Calculated properties

## Au$_{3}$Cd in Pm$\bar{3}$m
GGA-PBE results
remark: doubtful
ρ: 15.65 g/cm3